Computed values

compound, space group, case, method, remark, result
Pb4Hf3TiO12, Pm, "Al substituting for Pb (site 2 of 3), 12.5% Al", r2SCAN+rVV10, -, net spin moment of the cell 1 μB; largest spin moment on one atom 0.679 μB
Ga3Al2BAs6, P1, "Pb substituting for Al (site 1 of 2), 1 in 4", DFT (PBEsol), -, substitution energy 1.99 eV
Cu-Zn compound Cu₃Zn, P6₃/mmc, "(0001)-oriented surface, thickness t = 8.4 Å", PET-MAD-S 1.6 (machine-learned potential), -, surface energy 1.46 J/m2
Ru-Rh-Pt compound Ru₇Rh₂Pt, P6̄m2, "Ag replacing Ru (site 3 of 4), Ag doping level: 14.3%", MGGAC, -, density of states within about 0.4 eV of the Fermi level 1.011 states/eV per atom
Y4PtIn3, P4/mmm, "(110) surface, 12.5 Å film", DFT (r2SCAN), -, mean distance to the nearest neighbour 3.120 Å; distance between the film's outermost nuclei 10.05 Å; shortest distance between two atoms 2.797 Å
Zr₃Hf₉N₅F, Cm, intermediate pair configuration, HISS, doubtful: it includes the strain energy of another functional's geometry, interaction energy of the pair (negative for attraction) -0.024 eV
ordered Mg₀.₂₅Cd₀.₇₅S₀.₂₅Se₀.₇₅, Cm, "(010)-oriented surface, thickness t = 4.2 Å", hybrid DFT (HSE06), -, surface energy 0.28 J/m2
aluminum gallium sulfide Al₂GaS₃, C2/m, -, TASK, -, mean electron mass 0.94 m_e
Al2Ge2O7, P21/c, -, DFT (r2SCAN), doubtful, hole mass (harmonic mean over directions) 1.799 m_e
HC2N3, Cmc21, "(110) surface, 3.9 Å film", r2SCAN+D3(BJ)-ATM, -, computed smallest direct gap 2.990 eV
HfNb2Si2, P4/mbm, "(100) surface, 6.8 Å film", r2SCAN+SOC, -, density of states within about 0.2 eV of the Fermi level 0.934 states/eV per atom
Y-Ni-In-Ga compound Y₃NiIn₂Ga₃, P6̄2m, -, DFT (PBEsol), -, elastic constant C33 132.9 GPa; elastic constant C44 73.95 GPa; Poisson's ratio (Hill average) 0.259; longitudinal speed of sound in a polycrystal 4.465 km/s; transverse speed of sound in a polycrystal 2.547 km/s; elastic Debye temperature 307.6 K
TaSn3S6Se2, Pm, "sheet, 1 layer", r2SCAN+D3(BJ), -, energy of formation -0.61 eV/atom
hexagonal ZnTe, P6₃mc, "Mg replacing Zn, 1-in-18 replacement", DFT (r2SCAN), -, substitution energy -0.88 eV
BaI2O6, C2/c, "(110) surface, 12.3 Å film", hybrid DFT (HSE06), -, electron affinity 2.19 eV
Li-Cu-Ag-Zn compound LiCu₂Ag₂Zn₄, Immm, -, DFT (PBEsol), -, volume 13.7 Å³/atom
La2CoNiO6, R-3, -, DFT (r2SCAN), -, largest spin moment on one atom 1.470 μB; density of states within about 0.2 eV of the Fermi level 0.657 states/eV per atom
Ti-Pt compound Ti₅Pt₃, Cmmm, -, HISS, -, density of states within about 0.4 eV of the Fermi level 0.638 states/eV per atom
Si₆CSn₄Ge, P1, "As replacing Sn (site 2 of 4), 1-in-12 replacement", PET-OMAD-S (machine-learned potential), -, substitution energy 0.17 eV
Hf4SeS3Te4, Cm, -, r2SCAN+D3(BJ), -, density 7.168 g/cm³; mean distance to the nearest neighbour 2.656 Å; lattice constant a 13.10 Å; lattice constant b 7.572 Å; lattice constant c 8.816 Å; β of the conventional cell 132.2 °
titanium niobium nitride Ti₇NbN₈, R3̄m, "Bi replacing Ti (site 1 of 4), Bi doping level: 14.3%", hybrid DFT (HSE06), -, density of states within about 0.4 eV of the Fermi level 0.266 states/eV per atom
WTi2SiC4, P3m1, "(11-20) surface, 6.5 Å film", DFT (r2SCAN), -, ionization energy 3.94 eV
cesium barium cadmium telluride Cs₂BaCd₂Te₄, C2/m, -, PBEsol+D3(BJ), doubtful, hole mass (harmonic mean over directions) 0.736 m_e
Co-Pt-Cu compound Co₃PtCu₄, P2/m, -, DFT (r2SCAN), -, density of states within about 0.4 eV of the Fermi level 0.655 states/eV per atom; spin polarisation near the Fermi level -56.52 %; largest spin moment on one atom 2.011 μB